DFT results

Formula, Symmetry, Case, Functional, Result
tetragonal NaV2F6, P4/n, -, PBE+U, volume 14.1 Å³ per atom
zinc-blende manganese monoselenide, -, -, r2SCAN, net moment 0.00 μB per atom
triclinic Hg6Si3Te11, P1, non-spin-polarized, r2SCAN, volume 35.0 Å³ per atom
Zr6NiSn2, P-62m, no spin, r2SCAN, density 7.23 g/cm³; cohesive energy 5.52 eV/atom; states at Fermi level 0.82 per eV per atom
orthorhombic Bi2O2(TeO3), Cmc2_1, -, r²SCAN+D3, net moment 0.00 μB per atom
cubic La7Ni8Zn14, Fm-3m, -, "the learned potential PET-OMATPES, at its own relaxed structure and not DFT's", "volume in a learned potential, at its own relaxed structure 18.28 Å³ per atom; formation energy in a learned potential, at its own relaxed structures -0.314 eV per atom; energy above rivals in a learned potential, at its own relaxed structures 92 meV per atom"
orthorhombic RbCoO2, Pna2_1, element: Co, PBEsol+U+V (U and V by linear response), largest moment of an atom by PBEsol+U+V 2.66 μB
orthorhombic Tl2Cd2Te3, Cmc2_1, -, r2SCAN, density 6.51 g/cm³; energy above competing phases 70 meV/atom; cohesive energy 2.28 eV/atom
cubic RaLu2O4, Fd-3m, -, HSE06, calculated least direct gap 4.34 eV; density 8.78 g/cm³
hexagonal Li3SCl, P6_3mc, -, r2SCAN, calculated band gap 4.57 eV
rhombohedral BaGe2Br6, R3, -, vdW-DF-cx, volume 34.4 Å³ per atom
tetragonal Sr2LuTaO6, I4/m, -, r2SCAN, energy of formation -3.47 eV per atom
monoclinic Sc2Hf5O13, C2/m, -, PBE, energy of formation -3.44 eV per atom
K2CaBeF6, Fm-3m, -, PBE, net moment 0.00 μB per atom
hexagonal Ba3Ir(CN)3, P-6, -, r2SCAN, net moment 0.09 μB per atom
orthorhombic V2O3(OH), Pmc2_1, -, r²SCAN+U+rVV10, largest atomic moment 1.42 μB; magnetisation 0.52 T; lead of parallel spins over the best other order 7 meV per magnetic atom